We ran r²SCAN+rVV10 on rutile-type ZrO2 in P42/mnm and found that its theoretical density is 5.34 g cm⁻³ and its cohesive energy is 7.62 eV/atom. When ZrO2 (phase not stated) is measured, the density is 6.1 g/cm³ (ceramic, approximate value) and the cohesive energy is 7.6 eV per atom.
We ran r2SCAN on YSi2N3 in Amm2, orthorhombic and found that its theoretical density is 4.07 g cm⁻³, its decomposition energy (negative if stable) is 82 meV per atom and its cohesive energy is 6.01 eV/atom.
We ran r²SCAN+rVV10 on NbCrYO7 in P21/c, monoclinic and found that its theoretical density is 4.42 g cm⁻³, its decomposition energy (negative if stable) is 75 meV per atom and its cohesive energy is 6.22 eV/atom.
We ran r²SCAN+rVV10 on TiMg3Se5 in P2/c, monoclinic and found that its theoretical density is 4.46 g cm⁻³, its decomposition energy (negative if stable) is 28 meV per atom and its cohesive energy is 4.04 eV/atom.
We ran r²SCAN+rVV10 on RuSiO5 in P1, triclinic and found that its theoretical density is 4.24 g cm⁻³, its decomposition energy (negative if stable) is 53 meV per atom and its cohesive energy is 5.48 eV/atom.
When Cu4BaO5 in C2/m, monoclinic is calculated with r2SCAN, the theoretical density is 6.08 g cm⁻³, the decomposition energy (negative if stable) is 37 meV per atom, the cohesive energy is 4.35 eV/atom and the electronic DOS g(EF) is 0.08 per eV per atom.
When Mn3Pd in Pmmn is calculated with r2SCAN, the theoretical density is 7.65 g cm⁻³, the decomposition energy (negative if stable) is -13 meV per atom, the cohesive energy is 3.73 eV/atom and the electronic DOS g(EF) is 0.32 per eV per atom.
When Au2RuMoO6 in P-1 is calculated with r2SCAN, the theoretical density is 8.83 g cm⁻³, the decomposition energy (negative if stable) is 70 meV per atom, the cohesive energy is 4.72 eV/atom and the electronic DOS g(EF) is 0.23 per eV per atom.